Computed values

Within DFT-r2SCAN, BaCd (Pm-3m) is found to have an electrical resistivity of a square nanowire 8 nm wide at 300 K (r2SCAN, with any SOC correction) of 38.0 uOhm cm, a τ<sub>Drude</sub> (300 K, r2SCAN, SOC-corrected where applicable) of 8.7 fs, a r2SCAN Ziman electron-phonon resistivity at 77 K, SOC-corrected where applicable of 6.20 uOhm cm, a r2SCAN plasma energy including any spin-orbit correction of 4.60 eV, a d ln ρ<sub>e</sub>-ph/dT at T = 300 K (r2SCAN, SOC-corrected where applicable) of 0.338 % per K and a ρ<sub>max</sub>/ρ<sub>min</sub> over directions (r2SCAN, SOC-corrected where applicable) of 1.00. Sc4RhTe (Pnma) was studied in r2SCAN+rVV10, where its total magnetic moment per atom equals 0.00 μB/atom. Within DFT-r2SCAN, Pr<sub>12</sub>MgNi<sub>6</sub> (Im-3) (remark: 4f levels left out) is found to have a calculated band gap E<sub>g</sub> of 0.00 eV. Within DFT-r2SCAN, PaCu<sub>2</sub>In (Fm-3m) is found to have a ΔE<sub>f</sub> of -0.10 eV/atom. Within DFT-r2SCAN, the (102) surface of FeCo2 (I4/mmm) is found to have a specific surface energy of 2.79 J/m^2. ScMn<sub>4</sub>Al<sub>8</sub> (I4/mmm) was studied in DFT-r2SCAN, where its max. atomic moment equals 2.59 μ_B, its saturation magnetization equals 0.00 T, its abs((N_↑ − N_↓)/(N_↑ + N_↓)) at E<sub>F</sub> equals 0.00 % and its energetic preference for ferromagnetism over the lowest-lying alternative ordering equals -23 meV per magnetic atom. Within DFT-r2SCAN, Ti6SiN4 (Cmcm) is found to have a total magnetic moment per atom of 0.00 μB/atom. Sr3Ru2O7 (I4/mmm) was studied in DFT-r2SCAN (remark: the magnetic order is undecided), where its max. atomic moment equals 1.14 μ_B, its saturation magnetization equals 0.30 T, its abs((N_↑ − N_↓)/(N_↑ + N_↓)) at E<sub>F</sub> equals 84 % and its energetic preference for ferromagnetism over the lowest-lying alternative ordering equals 0.0 meV per magnetic atom. Cd3Te2S (Imm2) was studied in r2SCAN+rVV10, where its total magnetic moment per atom equals 0.00 μB/atom. Li5Sr3Ag2 (P4/mbm) was studied in linear response in r2SCAN, where its electron-phonon coupling constant λ equals 0.25. Ba<sub>3</sub>CuZn<sub>3</sub> (C2/m) was studied in DFT-r2SCAN, where its total magnetic moment per atom equals 0.00 μB/atom. Be2Ge2As3P (C2) was studied in r2SCAN+rVV10, where its ΔE<sub>f</sub> equals -0.27 eV/atom. Within r2SCAN+rVV10, calcium bismuthide (P-3m1) is found to have an average volume per atom of 35.0 Å³/atom. ordered ZnSnSb<sub>1.5</sub>P<sub>0.5</sub> (C2) was studied in DFT-r2SCAN, where its r2SCAN electronic dielectric constant equals 16.33. Within DFT-r2SCAN, AcHf<sub>2</sub>N<sub>3</sub> (P-3m1) is found to have a ΔE<sub>f</sub> of -1.69 eV/atom. Within DFT-r2SCAN, a (20-1)-oriented surface of Ru<sub>2</sub>O<sub>5</sub> (C2/c) is found to have a specific surface energy of 1.09 J/m^2.